At the PBEsol level, NaRhS₂ (P3̄m1) shows a Debye temperature ΘD from the average sound velocity of 367.4 K.
According to PBEsol, Ir₂Pt (P3̄m1) has a Debye temperature ΘD from the average sound velocity of 378.0 K.
According to PBEsol, LaPd (Pnma) (lattice parameters set to PuPd values) has a Debye temperature ΘD from the average sound velocity of 163.5 K.
According to r2SCAN, Nb₆Cr₅Ni (Immm) (lattice parameters set to Nb₆Mo₅Ni values) has a Debye temperature ΘD from the average sound velocity of 304.6 K.
According to PBEsol, Ga₄B₃N₇ (R3m) has a Debye temperature ΘD from the average sound velocity of 711.2 K.
At the PBEsol level, BaO₆Br₂ (C2/c) shows a Debye temperature ΘD from the average sound velocity of 236.1 K.
According to SevenNet-0 (machine-learned potential), NaCuNiSe₂ (Cm) has a Debye temperature ΘD from the average sound velocity of 209.9 K.
According to PBEsol, NbAg₂ (P6/mmm) (lattice parameters set to NbCu₂ values) has a Debye temperature ΘD from the average sound velocity of 489.9 K.
According to r2SCAN, Rb₄IrS₄ (C2/m) (lattice parameters set to Cs₄IrS₄ values) has a Debye temperature ΘD from the average sound velocity of 129.3 K.
According to HSE06, Zr₂TaC₂ (C2/c) has a Debye temperature ΘD from the average sound velocity of 538.1 K.
At the r2SCAN level, Mg₂Pt₉Ir (P4/mmm) shows a Debye temperature ΘD from the average sound velocity of 302.1 K.
At the HSE06 level, Sr₂CdZnO₂Te₂ (P3m1) shows a Debye temperature ΘD from the average sound velocity of 237.7 K.
According to r2SCAN, Ni2Cu7 (Immm) has a Debye temperature ΘD from the average sound velocity of 391.8 K.
According to r2SCAN, RbLaSe₂ (R3̄m) (lattice parameters set to RbLaS₂ values) has a Debye temperature ΘD from the average sound velocity of 235.2 K.
At the r2SCAN level, In₄Al₂Sb₃As₃ (P4̄m2) shows a Debye temperature ΘD from the average sound velocity of 252.3 K.
At the PBEsol+D3 level, ZnCdSi₂As₄ (I4̄) shows a Debye temperature ΘD from the average sound velocity of 320.2 K.
At the PBEsol level, KScTe₂ (P6₃/mmc) shows a Debye temperature ΘD from the average sound velocity of 217.2 K.
According to PBEsol, Pb₃MgSe₄ (I4/mmm) has a Debye temperature ΘD from the average sound velocity of 221.8 K.
According to r2SCAN, ordered Zr₀.₅Ti₀.₅Ag₄ (C2/m) has a Debye temperature ΘD from the average sound velocity of 243.8 K.
According to r2SCAN, InSnO₃ (P3̄1m) has a Debye temperature ΘD from the average sound velocity of 310.6 K.
According to PBEsol, HfPbO₄ (Cmmm) has a Debye temperature ΘD from the average sound velocity of 394.9 K.
According to PET-OMat-S (machine-learned potential), TiNi3 (P21/m) has a Debye temperature ΘD from the average sound velocity of 456.2 K.
According to MACE-MPA-0 (machine-learned potential), ordered Ge₀.₈Si₀.₂C (Cm) has a Debye temperature ΘD from the average sound velocity of 592.4 K.
At the PBEsol level, ReCo3 (P63/mmc) shows a Debye temperature ΘD from the average sound velocity of 494.3 K.
According to r2SCAN, Hf3Pt2NiSi3 (P3m1) has a Debye temperature ΘD from the average sound velocity of 340.1 K.
At the PBEsol level, Ta₂MoAl₇Co (Cm) shows a Debye temperature ΘD from the average sound velocity of 453.3 K.
At the optPBE-vdW level, KZnInCl₆ (P312) shows a Debye temperature ΘD from the average sound velocity of 191.5 K.
At the r2SCAN level, PtCu₂Al (P4/mmm) shows a Debye temperature ΘD from the average sound velocity of 338.7 K.
According to LDA, Ru₂RhAl (P4/mmm) has a Debye temperature ΘD from the average sound velocity of 407.9 K.
At the PBEsol level, RhPd₃ (Pmmn) (lattice parameters set to RhNi₃ values) shows a Debye temperature ΘD from the average sound velocity of 464.0 K.
According to PBEsol, BaPbCl4 (P4/mmm) has a Debye temperature ΘD from the average sound velocity of 177.9 K.
At the PBEsol level, Rb₂AgCuTe₂ (P6̄m2) shows a Debye temperature ΘD from the average sound velocity of 188.1 K.